r²SCAN predicts that Zn5Au5Pd2 in No. 12 has a 4d orbital population per Pd atom (occupied states) of 9.6, a centre of gravity of the occupied Pd 4d states with respect to the Fermi energy of -3.17 eV, a 5d orbital population per Au atom (occupied states) of 9.8, a centre of gravity of the occupied Au 5d states with respect to the Fermi energy of -4.81 eV, a 3d orbital population per Zn atom (occupied states) of 10 and a centre of gravity of the occupied Zn 3d states with respect to the Fermi energy of -7.64 eV.
r²SCAN gives NiY2Sb in No. 62 a 5p orbital population per Sb atom (occupied states) of 3.9 and a centre of gravity of the occupied Sb 5p states with respect to the Fermi energy of -3.19 eV.
r2SCAN+U predicts that LiBiMnF6 in P-31c has a 2p orbital population per F atom (occupied states) of 5.7 and a mean energy of the filled fluorine 2p states measured from the valence band edge of -4.34 eV.
r²SCAN predicts that CrPdGeO6 in No. 102 has a 4p orbital population per Ge atom (occupied states) of 0.9, a mean energy of the filled germanium 4p states measured from the valence band edge of -5.69 eV, a 2p orbital population per O atom (occupied states) of 4.9 and a mean energy of the filled oxygen 2p states measured from the valence band edge of -3.75 eV.
r2SCAN+rVV10 predicts that Tl3YbSe3 in P21/m has a 6s orbital population per Tl atom (occupied states) of 1.8, a centre of gravity of the occupied Tl 6s states with respect to the Fermi energy of -4.45 eV, a 6p orbital population per Tl atom (occupied states) of 1.1, a 5d orbital population per Yb atom (occupied states) of 1.9, a 4f orbital population per Yb atom (occupied states) of 13.3 and a centre of gravity of the occupied Yb 4f states with respect to the Fermi energy of -1.47 eV.
r2SCAN+rVV10 gives SrAs3 in C2/m a 4s orbital population per As atom (occupied states) of 1.7, a mean energy of the filled arsenic 4s states measured from the valence band edge of -10.98 eV, a 4p orbital population per As atom (occupied states) of 3.7 and a mean energy of the filled arsenic 4p states measured from the valence band edge of -3.23 eV.
r2SCAN+rVV10 gives Ti2Se9 in No. 2 a 3d orbital population per Ti atom (occupied states) of 2.8, a mean energy of the filled titanium 3d states measured from the valence band edge of -2.01 eV, a 4p orbital population per Se atom (occupied states) of 4.2 and a mean energy of the filled selenium 4p states measured from the valence band edge of -2.82 eV.
r²SCAN gives Rb2CeO3 in C2/m a 2p orbital population per O atom (occupied states) of 4.9 and a mean energy of the filled oxygen 2p states measured from the valence band edge of -0.98 eV.
r²SCAN predicts that La2Pd2SiAs in P-6m2 has a 3p orbital population per Si atom (occupied states) of 3.1, a centre of gravity of the occupied Si 3p states with respect to the Fermi energy of -1.94 eV, a 4s orbital population per As atom (occupied states) of 1.5, a centre of gravity of the occupied As 4s states with respect to the Fermi energy of -11.04 eV, a 4p orbital population per As atom (occupied states) of 3.8 and a centre of gravity of the occupied As 4p states with respect to the Fermi energy of -2.91 eV.
r²SCAN gives RuMnCrV in No. 216 a 4d orbital population per Ru atom (occupied states) of 7.4 and a centre of gravity of the occupied Ru 4d states with respect to the Fermi energy of -3.02 eV.
r2SCAN+rVV10 predicts that InLi2NaBr6 in No. 146 has a 5s orbital population per In atom (occupied states) of 0.9, a mean energy of the filled indium 5s states measured from the valence band edge of -5.37 eV, a 5p orbital population per In atom (occupied states) of 1.5, a 4p orbital population per Br atom (occupied states) of 5.5 and a mean energy of the filled bromine 4p states measured from the valence band edge of -1.19 eV.
r²SCAN predicts that LiBa3SbO6 in R-3c has a 2p orbital population per O atom (occupied states) of 5.3 and a mean energy of the filled oxygen 2p states measured from the valence band edge of -1.40 eV.
r²SCAN gives LaPt2P2 in P4/nmm a 3p orbital population per P atom (occupied states) of 3.5 and a centre of gravity of the occupied P 3p states with respect to the Fermi energy of -4.80 eV.
r²SCAN predicts that InNaAs2O7 in No. 15 has a 4p orbital population per As atom (occupied states) of 1.2, a mean energy of the filled arsenic 4p states measured from the valence band edge of -4.46 eV, a 2p orbital population per O atom (occupied states) of 4.9 and a mean energy of the filled oxygen 2p states measured from the valence band edge of -2.11 eV.
r²SCAN gives NpLiNa2S4 in No. 10 a 6d orbital population per Np atom (occupied states) of 2.6, a 5f orbital population per Np atom (occupied states) of 3.9, a mean energy of the filled neptunium 5f states measured from the valence band edge of -1.08 eV, a 3p orbital population per S atom (occupied states) of 4.7 and a mean energy of the filled sulfur 3p states measured from the valence band edge of -1.89 eV.
r²SCAN predicts that MoNi14Cu in P4/mmm has a 4d orbital population per Mo atom (occupied states) of 5.4, a centre of gravity of the occupied Mo 4d states with respect to the Fermi energy of -3.54 eV, a 3d orbital population per Ni atom (occupied states) of 8.8, a centre of gravity of the occupied Ni 3d states with respect to the Fermi energy of -2.22 eV, a 3d orbital population per Cu atom (occupied states) of 9.8 and a centre of gravity of the occupied Cu 3d states with respect to the Fermi energy of -2.79 eV.
r2SCAN+rVV10 gives C6H15NO4 in No. 5 a 2p orbital population per N atom (occupied states) of 3.8 and a mean energy of the filled nitrogen 2p states measured from the valence band edge of -7.28 eV.
r²SCAN predicts that BaB4O6F2 in No. 14 has a 5p orbital population per Ba atom (occupied states) of 5.9, a mean energy of the filled barium 5p states measured from the valence band edge of -9.50 eV, a 2p orbital population per B atom (occupied states) of 1.0, a mean energy of the filled boron 2p states measured from the valence band edge of -4.85 eV, a 2p orbital population per O atom (occupied states) of 5.0 and a mean energy of the filled oxygen 2p states measured from the valence band edge of -2.64 eV.
r2SCAN+rVV10 gives Bi3Al2Cs3 in No. 11 a 5p orbital population per Cs atom (occupied states) of 6.0, a mean energy of the filled cesium 5p states measured from the valence band edge of -9.65 eV, a 3p orbital population per Al atom (occupied states) of 1.9, a 6s orbital population per Bi atom (occupied states) of 1.7, a mean energy of the filled bismuth 6s states measured from the valence band edge of -10.22 eV and a 6p orbital population per Bi atom (occupied states) of 4.0.
r2SCAN+U predicts that TaCrBiO6 in No. 35 has a 6s orbital population per Bi atom (occupied states) of 1.4, a mean energy of the filled bismuth 6s states measured from the valence band edge of -8.87 eV, a 6p orbital population per Bi atom (occupied states) of 1.1, a mean energy of the filled bismuth 6p states measured from the valence band edge of -5.31 eV, a 3d orbital population per Cr atom (occupied states) of 4.0 and a mean energy of the filled chromium 3d states measured from the valence band edge of -2.77 eV.
r2SCAN+rVV10 gives C20H16Cu2N4O21V8 in No. 2 a 2p orbital population per N atom (occupied states) of 3.4, a mean energy of the filled nitrogen 2p states measured from the valence band edge of -6.07 eV, a 1s orbital population per H atom (occupied states) of 0.7, a mean energy of the filled hydrogen 1s states measured from the valence band edge of -7.07 eV, a 3d orbital population per Cu atom (occupied states) of 9.2 and a mean energy of the filled copper 3d states measured from the valence band edge of -3.42 eV.
r²SCAN gives Nb14VPt in P4/mmm a 4d orbital population per Nb atom (occupied states) of 4.2, a centre of gravity of the occupied Nb 4d states with respect to the Fermi energy of -1.76 eV, a 3d orbital population per V atom (occupied states) of 3.8, a centre of gravity of the occupied V 3d states with respect to the Fermi energy of -1.38 eV, a 5d orbital population per Pt atom (occupied states) of 8.7 and a centre of gravity of the occupied Pt 5d states with respect to the Fermi energy of -4.19 eV.
r2SCAN+rVV10 predicts that C30H22Cl2CuN2O12 in No. 2 has a 2p orbital population per C atom (occupied states) of 2.7, a mean energy of the filled carbon 2p states measured from the valence band edge of -4.99 eV, a 2p orbital population per O atom (occupied states) of 4.6, a mean energy of the filled oxygen 2p states measured from the valence band edge of -4.07 eV, a 3p orbital population per Cl atom (occupied states) of 1.4 and a mean energy of the filled chlorine 3p states measured from the valence band edge of -8.16 eV.
r²SCAN predicts that parkerite-type Bi2Pd3Se2 has a 4d orbital population per Pd atom (occupied states) of 9.2, a centre of gravity of the occupied Pd 4d states with respect to the Fermi energy of -3.46 eV, a 6s orbital population per Bi atom (occupied states) of 1.9, a centre of gravity of the occupied Bi 6s states with respect to the Fermi energy of -11.24 eV, a 6p orbital population per Bi atom (occupied states) of 2.9 and a centre of gravity of the occupied Bi 6p states with respect to the Fermi energy of -3.48 eV.